First-principles data

When one Ne atom in vitreous ZrSiO₄ is calculated with transition-state theory on rev-vdW-DF2 on r²SCAN+rVV10 geometries (remark: not checked against measurements; a learned potential made the glass; uncertain by an order of magnitude or more; a real film may be far more permeable), the log10 of the permeability in mol/(m s Pa) (dilute gas, 25 °C, median over 5 cells) is -37.8, the log10 of the permeability in mol/(m s Pa) (dilute gas, 200 °C, median over 5 cells) is -28.9, the log10 of the permeability in mol/(m s Pa) (dilute gas, 400 °C, median over 5 cells) is -24.4 and the log10 of the permeability in mol/(m s Pa) (dilute gas, 900 °C, median over 5 cells) is -19.8.
We ran transition-state theory on r²SCAN+rVV10 on one H2O molecule in vitreous As₂Se₃ (bottleneck geometry for a single cell: centre to nearest atom of the empty glass 2.43 Å, shortest guest–glass separation H···Se 2.66 Å) (remark: not checked against measurements; a learned potential made the glass; may hold only below about 10^3 Pa; a lower path may be missing; uncertain by an order of magnitude or more; a real film may be far more permeable) and found that its log10 of the permeability in mol/(m s Pa) (that cell's, dilute gas, 25 °C) is -17.0.